With r²SCAN, we obtain for Y3PdZn2 (P4/mmm) (-2.4% uniaxial strain along [001]) a density of states within about 0.2 eV of the Fermi energy of 0.597 states/eV per atom, a strain energy of 3.068 meV per atom and a uniaxial normal stress (compression negative) of -1.796 GPa. Calculations on ZrNbSi2Bi2 (P4mm, no. 99) (under uniaxial strain of +2.4% in the [001] direction) with optB88-vdW yield a density of states within about 0.2 eV of the Fermi energy of 0.318 states/eV per atom. With r²SCAN, we obtain for PdYGeSi (Cmcm, no. 63) (under biaxial strain of +0.5% in the (010) plane) a density of states within about 0.2 eV of the Fermi energy of 0.279 states/eV per atom, a strain energy of 0.257 meV per atom and a mean in-plane stress σ∥ (positive = tensile) of 0.473 GPa. Calculations on Al4Ru5Nb (P4/mmm, no. 123) with TM yield a density of states within about 0.2 eV of the Fermi energy of 0.617 states/eV per atom. With PBEsol, we obtain for Pb2Rh3S2 (R-3m, no. 166) (under biaxial strain of +1.6% in the (0001) plane) a density of states within about 0.2 eV of the Fermi energy of 0.584 states/eV per atom, a strain energy of 5.782 meV per atom and a mean in-plane stress σ∥ (positive = tensile) of 2.961 GPa. Calculations on Ru2ScKO6 (P4/mmm, no. 123) (pressure: 6 GPa) with PBEsol yield a density of states within about 0.2 eV of the Fermi energy of 0.575 states/eV per atom. Calculations on MgVN2 (P63/mmc) (on the lattice of MgMoN2) with OFR2 yield a density of states within about 0.2 eV of the Fermi energy of 0.226 states/eV per atom, a spin polarization near the Fermi level of -67.50 % and a maximum local spin moment of 0.846 μ_B. With AM05, we obtain for Au2Ga2C3 (R3m) (on the lattice of Au2Al2C3) a density of states within about 0.2 eV of the Fermi energy of 0.329 states/eV per atom. Calculations on Ag3RhSr4 (R-3m, no. 166) with LDA yield a density of states within about 0.2 eV of the Fermi energy of 0.513 states/eV per atom. Calculations on SmIr3B (Pm-3m) (-1.5% biaxial strain in the (001) plane) with TM yield a density of states within about 0.2 eV of the Fermi energy of 1.508 states/eV per atom, a spin polarization near the Fermi level of 66.64 % and a maximum local spin moment of 5.074 μ_B. With r²SCAN, we obtain for Au5Ag4Sb (P3m1) a density of states within about 0.2 eV of the Fermi energy of 0.252 states/eV per atom. With PBEsol, we obtain for Ni5PtFe4 (C2/m, no. 12) a density of states within about 0.2 eV of the Fermi energy of 0.781 states/eV per atom, a spin polarization near the Fermi level of -55.22 % and a maximum local spin moment of 2.749 μ_B. Calculations on V2Sc2SiGe (I4mm, no. 107) with r²SCAN yield a density of states within about 0.2 eV of the Fermi energy of 0.996 states/eV per atom. Calculations on InNi2CoSb (P3m1, no. 156) (keeping the PdNi2InSb lattice) with vdW-DF-cx yield a density of states within about 0.2 eV of the Fermi energy of 0.896 states/eV per atom. With PBEsol, we obtain for TaVPt8 (Cmmm) (on the lattice of ZrTaPt8) (remark: doubtful: the average over energy may be far from the value at the Fermi level itself, and can even change the other way) a density of states within about 0.2 eV of the Fermi energy of 1.216 states/eV per atom. Calculations on HgSnSeTe (P3m1) with N12 yield a density of states within about 0.2 eV of the Fermi energy of 0.253 states/eV per atom. Calculations on Zn3NiY2 (Pmm2, no. 25) (keeping the La2NiZn3 lattice) with PBEsol yield a density of states within about 0.2 eV of the Fermi energy of 0.815 states/eV per atom. With PBEsol, we obtain for AlRu3Ni4 (Pmmm, no. 47) (under biaxial strain of -1.5% in the (001) plane) a density of states within about 0.2 eV of the Fermi energy of 1.126 states/eV per atom, a strain energy of 5.829 meV per atom and a mean in-plane stress σ∥ (positive = tensile) of -5.334 GPa. Calculations on Bi3S4 (R-3m, no. 166) (under biaxial strain of +1.6% in the (0001) plane) with r²SCAN+D3(BJ) yield a density of states within about 0.2 eV of the Fermi energy of 0.332 states/eV per atom, a strain energy of 3.951 meV per atom and a mean in-plane stress σ∥ (positive = tensile) of 1.565 GPa. With r²SCAN, we obtain for cubic HgCsCl3 (Pm-3m, no. 221) a density of states within about 0.2 eV of the Fermi energy of 0.101 states/eV per atom, a modulus of rigidity (Hill average) of 13.05 GPa, a Young's modulus E in the Hill approximation of 34.76 GPa, a C11 of 56.24 GPa, a C12 of 23.54 GPa and a C44 of 11.22 GPa. Calculations on Sn2Ag3Cu3Sb2 (Pm, no. 6) with r²SCAN (remark: doubtful) yield a density of states within about 0.2 eV of the Fermi energy of 0.387 states/eV per atom. With HSE06, we obtain for SnRu2BaO6 (P4/mmm, no. 123) a density of states within about 0.2 eV of the Fermi energy of 0.127 states/eV per atom, a spin polarization near the Fermi level of -97.87 % and a maximum local spin moment of 1.368 μ_B. Calculations on Ni4IrW (F-43m, no. 216) with LAK yield a density of states within about 0.2 eV of the Fermi energy of 1.028 states/eV per atom. With LDA, we obtain for PbW3 (Pm-3n, no. 223) (under biaxial strain of +0.5% in the (111) plane) a density of states within about 0.2 eV of the Fermi energy of 0.547 states/eV per atom, a strain energy of 0.783 meV per atom and a mean in-plane stress σ∥ (positive = tensile) of 1.491 GPa.